{"compound": "MnInAlS4", "space_group": "I-4, no. 82", "method": "r2SCAN and HSE06", "elastic tensor component C16 [GPa]": 3.1}
{"compound": "CaMg2WN4", "space_group": "Pmn2_1, no. 31", "method": "r2SCAN", "elastic tensor component C11 [GPa]": 200, "elastic tensor component C12 [GPa]": 115, "elastic tensor component C13 [GPa]": 96.2, "elastic tensor component C22 [GPa]": 163, "elastic tensor component C23 [GPa]": 72.2, "elastic tensor component C33 [GPa]": 147}
{"compound": "Y6MnSi2S14", "space_group": "P3, no. 143", "method": "r2SCAN and PBEsol+U", "elastic tensor component C15 [GPa]": -1.5}
{"compound": "AlPSe4", "space_group": "P-42c", "method": "r2SCAN+rVV10 and r2SCAN", "elastic tensor component C11 [GPa]": 58.5, "elastic tensor component C12 [GPa]": 2.4, "elastic tensor component C13 [GPa]": 12.5, "elastic tensor component C33 [GPa]": 19.0, "elastic tensor component C44 [GPa]": 11.7, "elastic tensor component C66 [GPa]": 2.6}